Computed values

When F on S's site next to O on S's site in 2H-MoS2 (P63/mmc) (2H polytype, at the measured lattice, charge 0, Cs symmetry) is calculated with GGA-PBEsol, the ⟨d(O–Mo)⟩ over 3 Mo neighbors of the defect O is 2.033 Å and the ⟨d(F–Mo)⟩ over 2 Mo neighbors of the defect F is 2.143 Å.